Q: What does r²SCAN give for N at the fcc Cu Σ5 (310)[001] symmetric tilt GB (solute coverage of one atom per 0.81 nm²) (remark: not checked against measurements)?
A: The free-surface segregation energy from an interstitial site in bulk Cu (negative if bound) (solute at its most stable site on either fracture surface) is -1.43 eV.

Q: What does r2SCAN+rVV10 give for O at the coherent interface of Cu(111) with two sheets of h-BN (one solute atom per 0.66 nm², matched at 1:1 surface cells, rotated by 0°, BN strained by 0.7% and 0.7%) (remark: not checked against measurements; an idealized interface, with no sites tried inside the BN)?
A: The free-surface segregation energy from an interstitial site in bulk Cu (negative if bound) (solute on the Cu fracture surface) is -1.91 eV.